DFT results

Crystal; Space group; Case; Functional; Remark; Energy above the most favorable binding site at the terrace center [eV]
cubic copper (Cu); Fm3̄m, no. 225; atomic fluorine adsorbed on the (100) surface, unreconstructed, with the step along [011], on the vicinal (9 -1 1) surface with terraces 11.4 Å wide, one F per 7.6 Å of step, with F in the terrace's middle, bonded to 1 Cu of the terrace; DFT-PBEsol; "not checked against measurements; on a coarse k-mesh; may be a saddle"; 0.49
hexagonal elemental ruthenium (Ru); P6₃/mmc, no. 194; atomic oxygen adsorbed on the (0001) surface, unreconstructed, with the A step (close-packed, with a square microfacet), on the vicinal (01-19) surface with terraces 10.5 Å wide on average, between A and B steps in turn, one O per 8.1 Å of step, with O in the terrace's middle, in an fcc hollow, bonded to 3 Ru of the terrace; DFT-PBEsol; "not checked against measurements; on a coarse k-mesh; may be a saddle"; 0.45
cubic platinum (Pt); Fm3̄m, no. 225; atomic oxygen adsorbed on the (111) surface, unreconstructed, with the B step (close-packed, with a triangular microfacet), on the vicinal (332) surface with terraces 12.8 Å wide, one O per 8.3 Å of step, with O in the terrace's middle, in an hcp hollow, bonded to 3 Pt of the terrace; DFT-PBEsol; "not checked against measurements; on a coarse k-mesh; may be a saddle"; 0.37